{"formula": "Co3IrNi2(10-10)", "sg": "P-3m1", "case": "8.8 Å film", "xc": "DFT-PBEsol", "mean distance to the nearest neighbour [Å]": 2.414, "distance between the film's outermost nuclei [Å]": 7.696, "shortest distance between two atoms [Å]": 2.363}
{"formula": "SrZn3Cu2", "sg": "P6/mmm", "xc": "PW91", "remark": "doubtful: it includes the strain energy of another functional's geometry", "energy of mixing from SrCu5 and SrZn5 in the P6/mmm structure [meV/atom]": -29.54}
{"formula": "GeRh", "case": "slab cut parallel to the (100) plane, about 9 Å thick, with Sb for the outermost Ge", "xc": "DFT-PBE", "mean distance to the nearest neighbour [Å]": 2.519, "height between the outermost atoms [Å]": 8.383, "distance from a replaced site to the nearest atom of the rest of the film [Å]": 2.650}
{"formula": "Mo2TaW2(0 1 0)", "sg": "Fmm2", "case": "4.5 Å film", "xc": "DFT-PBE", "work function [eV]": 4.55}
{"formula": "O4RuTi(0 1 0)", "sg": "Cmmm", "case": "6.7 Å film", "xc": "DFT-r2SCAN", "remark": "doubtful: it includes the strain energy of another functional's geometry", "surface energy [J/m2]": 0.62}
{"formula": "LiNbO2(11-20)", "sg": "P63/mmc", "case": "5.7 Å film", "xc": "r2SCAN+D3(BJ)-ATM", "ionization energy [eV]": 2.78}
{"formula": "3R-S2Ta", "case": "ultrathin sheet, 2 layers", "xc": "MS2", "density of states within about 0.2 eV of the Fermi level [states/eV per atom]": 0.779}
{"formula": "ZrHfO4", "sg": "P21/m", "xc": "DFT-PBEsol", "lattice constant a [Å]": 5.783, "lattice constant b [Å]": 3.445, "lattice constant c [Å]": 7.355}
{"formula": "Br3Cs2IPt", "sg": "Amm2", "case": "Te_I center, 1 in 4", "xc": "r2SCAN+D3(BJ)-ATM", "net spin moment of the cell [μB]": 1, "largest spin moment on one atom [μB]": 0.259}
{"formula": "ordered Sn0.5Ge0.5O2", "sg": "Cmmm", "xc": "HSE06@PBE", "calculated smallest direct gap [eV]": 2.765}
{"formula": "HfPtS4", "sg": "P2/m", "case": "ultrathin sheet, 1 layer", "xc": "PW91", "remark": "doubtful: the cell's symmetry or starting geometry may have kept it from a lower structure", "ionization energy [eV]": 6.14}
{"formula": "CuPt-ordered InGaAs2", "sg": "R3m", "case": "neutral As vacancy (next to 1 Ga and 3 In), 28-atom cell, from the pure elements", "xc": "PET-OMat-S (machine-learned potential)", "defect formation energy [eV]": 1.73}